Simulation summary

CdZn$_{5}$SSe$_{5}$ [Cm], neutral V$_{Se}$ defect (site 2 of 5), 36-atom cell by HSE → average outward displacement of the defect's nearest neighbors -0.141 Å, greatest distance moved by any host atom 0.884 Å
Ca2MnPd9 [P4/mmm], neutral Ca-on-Pd antisite (site 2 of 4), 24-atom cell, from the pure elements by SCAN+rVV10 (remark: doubtful: it includes the strain energy of another functional's geometry) → E$_{f}$ -0.50 eV